- TaTiSi4 in F222: PET-OMat-S (machine-learned potential) V/N 14.4 Å³/atom
- Sn2GeSiO8 in I-4: MACE-MPA-0+D3(BJ) (machine-learned potential) lowest ω_opt(Γ) (< 0 if imaginary) 99.88 1/cm